First-principles data

When interstitial Ta in alpha-Ga2O3 (R-3c) is calculated with r2SCAN with HSE06 band edges + a hydrogenic model with r2SCAN's band mass (remark: a lower state may be missing; spin-orbit coupling matters here, and is left out; less sure for a partly filled d or f shell; an unsure finite-size correction; the host's gap may be too narrow), the transition level above valence band (+3/+2) is 4.48 eV and the transition level below conduction band (+3/+2) is 0.16 eV.
We ran ωB97M-V//ωB97X-D3(BJ) on the dissociation of CF₃CHF⁻ into CF₃CF and H⁻ in the gas phase (parent molecule: 1,2,2,2-tetrafluoroethyl radical) (remark: not checked against measurements) and found that its dissociation energy at 0 K is 4.80 eV.
When a free pair of neutral carbon and yttrium atoms (lowest state identified, spin-unrestricted SCF) is calculated with scalar-relativistic r2SCAN, the net number of unpaired spins (0.125 Å apart) is 3, the net number of unpaired spins (0.15 Å apart) is 3, the net number of unpaired spins (0.2 Å apart) is 3, the net number of unpaired spins (0.25 Å apart) is 3, the net number of unpaired spins (0.3 Å apart) is 3 and the net number of unpaired spins (0.35 Å apart) is 3.
We ran LAK on r2SCAN geometries on a Zn atom (with a share of the trapped electrons; neighbours O at 2.01, 2.03 and 2.05 Å; nearest metal In at 2.70 Å; 3.5 Å from the defect) at interstitial H (charge -1; as a hydroxyl; nearest metals Ga at 2.3 Å, Ga at 2.4 Å, Ga at 2.5 Å, In at 2.5 Å and In at 2.8 Å) in amorphous indium gallium zinc oxide with an atomic ratio of In:Ga:Zn = 2:3:1 (remark: such values missed their lab check; a learned potential made the glass; it may ionize in a larger cell; metals trap two of the electrons, and in HSE06 such forms are almost never as stable as charge +1) and found that its quadrupole coupling C_Q of ⁶⁷Zn is 13.6 MHz and its field-gradient asymmetry η is 0.18.
When Na₃Pt₄Ge₄ (sodium platinum germanide) (I4̄3m) (r²SCAN geometry) is calculated with r2SCAN + SOC + Boltzmann transport with a constant mean free path (remark: the same calculation in r2SCAN missed its lab check), the apparent carrier density from the size of the mean Hall coefficient at 295 K is 23.5 ×10²² cm⁻³ and the Hall mobility at 295 K per nm of mean free path is 0.0985 cm²/(V s).
We ran RPBE//r2SCAN+rVV10 on the etch step (*O)2SiF2 + H2O(g) + H2O(g) → (*O)SiF2(OH) + *OH + H2O(g) (H2O breaking the Si-O back bond, with a second H2O as the proton's relay) on α-quartz SiO₂(0001) with a geminal silanol density of 9.7 nm⁻² (cell area 1.44 nm²) (remark: r2SCAN+rVV10 missed its lab check on barriers) and found that its activation barrier (from the adsorbed state) is 1.99 eV, its transition-state energy (relative to the separated reactants) is 1.44 eV and its reverse barrier (from the adsorbed products) is 0.97 eV.
We ran ωB97M-V//r2SCAN+rVV10 on Si2Cl6 adsorbed on a free monolayer of MoS2, with one top S in 16 missing (coverage 0.72 per nm², intact) (remark: not checked against measurements) and found that its adsorption energy (negative if bound) is -0.69 eV.
We ran HSE06 (relaxed in HSE06) on one added water molecule (whole or as two hydroxyls) in amorphous In-Ga oxide (In:Ga = 2:1) (at a site beside a void where it rests at charge 0 as two hydroxyls, with O bonded to In at 2.16 Å, In at 2.20 Å, In at 2.46 Å, and O bonded to Ga at 2.07 Å, Ga at 2.09 Å, In at 2.38 Å) (remark: a learned potential made the glass; not checked against measurements, and a related check on crystals missed; one site in one model) and found that its energy as two hydroxyls less that as the whole molecule is -0.80 eV.
We ran HSE06+D3(BJ)//r2SCAN+rVV10 on an adsorbed copper cluster of 4 atoms on single-layer MoTe₂ (unreacted adsorbed state) (remark: the same calculation in r2SCAN+rVV10 missed its lab check) and found that its energy of the heaped or upright form less the flat-lying form is 0.05 eV.
When the transition state of the gas-phase protolysis NbI5 + N2H4 → Nb(NH2NH)I4 + HI (singlet path, step 1 of 2) is calculated with ωB97X-D3(BJ), the Nb-I distance (bond that the reaction breaks) is 3.90 Å, the Nb-I Mayer bond order (bond that the reaction breaks) is 0.19, the H-N distance (bond that the reaction breaks) is 1.05 Å, the H-N Mayer bond order (bond that the reaction breaks) is 0.81, the Nb-N distance (bond that the reaction forms) is 2.18 Å and the Nb-N Mayer bond order (bond that the reaction forms) is 1.20.
When an O atom (bonded to 3 In and 1 Zn; 2.00 Å from the defect) at interstitial H (charge -1; as a hydroxyl; nearest metals Zn at 2.6 Å, In at 2.7 Å, In at 2.7 Å, Zn at 2.9 Å and In at 2.9 Å) in amorphous indium gallium zinc oxide with an atomic ratio of In:Ga:Zn = 2:1:2 is calculated with r²SCAN (remark: not checked against measurements; a learned potential made the glass; it may ionize in a larger cell; metals trap two of the electrons, and in HSE06 such forms are almost never as stable as charge +1; without the cell's charged background, about 0.2 eV higher per unit of positive charge; with the core hole its sign may differ), the initial-state O 1s binding-energy shift (relative to its element's mean in the defect-free film) is -0.08 eV and the initial-state O 1s binding-energy shift (relative to the same atom without the defect) is 0.07 eV.
When an O atom (of a hydroxyl; neighbours Ga at 1.90 Å (which has 4 O), In at 2.25 Å (6 O); H at 0.988 Å; 0.99 Å from the defect) at interstitial H (charge -1; as a hydroxyl; nearest metals Ga at 2.4 Å, In at 2.6 Å, Ga at 2.7 Å, Zn at 2.8 Å and In at 3.3 Å) in glassy InGaZnO₄ is calculated with r2SCAN ΔSCF (remark: a learned potential made the glass; it may ionize in a larger cell; metals trap two of the electrons, and in HSE06 such forms are almost never as stable as charge +1; without the cell's charged background, about 0.2 eV higher per unit of positive charge), the core-level O 1s binding-energy shift (relative to its element's mean in the defect-free film) is 1.40 eV.